Computed values

With B1WC, we obtain for Ca replacing Cd (Ca(Cd)) in In2CdO4 [I41/amd] (1/4 substitution) a computed widest gap near the Fermi level of 2.505 eV and a computed gap between filled and empty levels of 2.505 eV.

Calculations on Ni4Pt3 [R-3m] with PET-OMat-S (machine-learned potential) yield a shear modulus (Hill average) of 66.51 GPa, a Young's modulus (Hill average) of 181.0 GPa, an elastic constant C11 of 363.3 GPa, an elastic constant C12 of 172.5 GPa, an elastic constant C13 of 141.2 GPa and an elastic constant C33 of 317.9 GPa.

Calculations on ordered Hf1.5Zr0.5Ni2GaBi [C2] with DFT-r2SCAN yield a hole mass (harmonic mean over directions) of 0.517 m_e.

Calculations on the (110) surface of ScTiIrNi [F-43m] (4.4 Å film) with DFT (LDA) (remark: doubtful: it includes the strain energy of another functional's geometry) yield a surface energy of 1.88 J/m².

Calculations on a neutral Si vacancy (V(Si)) (site 2 of 2) in ZrSi3O8 [Cmmm] (24 atoms per supercell) with PBE0 (remark: doubtful: the run may have ended in a false, metastable or unconverged electronic or spin state) yield a computed widest gap near the Fermi level of 4.654 eV, a computed gap between filled and empty levels of 0.219 eV, a net spin moment of the cell of 1.999 μB and a largest spin moment on one atom of 0.767 μB.

Calculations on a neutral Sc interstitial in ScFe2SnO6 [R3] (40-atom cell) with LDA+U yield a density of states within about 0.4 eV of the Fermi level of 0.150 states/eV per atom, a spin polarisation near the Fermi level of -7.22 %, a net spin moment of the cell of 0.826 μB and a largest spin moment on one atom of 4.152 μB.

Calculations on SrCa3Pd2Ni2As8 [Cm] with DFT-PBEsol yield a density of states within about 0.4 eV of the Fermi level of 0.371 states/eV per atom and an energy of mixing from Sr2PdNiAs4 and Ca2PdNiAs4 in the Amm2 structure of 5.764 meV/atom.

Calculations on a sheet of Hf2ZrSnS8 [C2/m] (1 layer) with DFT (LDA) yield a mean electron mass of 0.35 electron masses.

Calculations on CuSc6Te2 [P-62m] with DFT-HSE06 yield an energy of formation of -0.70 eV per atom.

With HSEsol, we obtain for the NiPtFe2(100) surface [I-4m2] (3.7 Å thin film) (remark: doubtful: it includes the strain energy of another functional's geometry) a surface energy of 2.22 J/m².

With DFT-r2SCAN, we obtain for Cd substituting for Zn in Ir3ZnGa2 [P4/mmm] (1 in 4) a lattice constant a of 3.028 Å, a lattice constant c of 9.134 Å, a mean distance from the doped site to its 8 nearest neighbours of 2.716 Å and a change in volume per atom of 1.981 %.

With rVV10+SOC, we obtain for the ULi6O6(10-11) surface [R-3m] (10.3 Å thin film) an electron affinity of 2.64 eV.